Calculated properties

amorphous InGaZnO4 of low density (4.75 g/cm³), O atom (neighbours Zn at 1.95 Å (which has 3 O), Zn at 2.09 Å (3 O), In at 2.15 Å (5 O), In at 2.18 Å (5 O); 2.77 Å from the defect) at an O vacancy holding one H (charge -1; as H on metal; the missing O was bonded to 1 In and 3 Zn; nearest metals Zn at 1.7 Å, In at 2.0 Å, Zn at 2.3 Å, Zn at 3.1 Å and Zn at 3.2 Å) by HSE06 ΔSCF on r2SCAN geometries (remark: not checked against measurements; a learned potential made the glass; it may ionize in a larger cell; metals trap two of the electrons, and in HSE06 such forms are almost never as stable as charge +1; without the cell's charged background, about 0.2 eV higher per unit of positive charge) => XPS chemical shift ΔEb of the O 1s level relative to its mean in the defect-free film 0.22 eV
α-cristobalite SiO2(101) slab with single (Q3) silanols at a coverage of 4.9 nm⁻², O atom (in C8H19N2OW; bonded to H and W; accepting an H bond from O, donating an H bond to O) of the adsorbed product of the step O-W(NtBu)2(NMe2)* + H2O → O-W(NtBu)2(OH)* + HNMe2 (earlier: W(NtBu)2(NMe2)2 binds at O-H and loses NMe2 as HNMe2), at a coverage of 0.61/nm² by PBEsol ΔSCF on r2SCAN+rVV10 geometries (remark: not checked against measurements; the product may have lower forms) => O 1s binding energy shift relative to O bonded to 2 H in gas-phase H2O -2.29 eV